Calculated properties

formula	symmetry	functional	magnetic moment [μB per atom]
NaHgAs	Pbcm, #57	r²SCAN+rVV10	0.00
Ba2PtGe3	Imm2	r2SCAN	0.00
MgAl2Ge3	P2/m, #10	PBEsol	0.00
CaScReH6	F-43m, #216	r2SCAN	0.00